Calculated properties

gaseous FeCpEt(CO)⁻, doublet, rearranged, anion of: carbonyl(cyclopentadienyl)(ethyl)iron
functional: ωB97X-D3(BJ)
ZPVE: 4.237 eV

Ti in P63/mmc, interstitial N, under 1 bar of N2, if no compound forms
functional: r²SCAN
remark: this method missed its lab check on heats of solution; beyond the dilute limit, so only a formal value
log10 of the equilibrium concentration of dissolved N in atoms per host atom at 100 °C: 52.6
log10 of the equilibrium concentration of dissolved N in atoms per host atom at 400 °C: 27.1
log10 of the equilibrium concentration of dissolved N in atoms per host atom at 800 °C: 15.4